First-principles data

Formula & Space group & Method & Atomic volume [Å3/atom] \\
\hline
Li3Al2GaO6 & C2/m & r2SCAN meta-GGA & 8.3 \\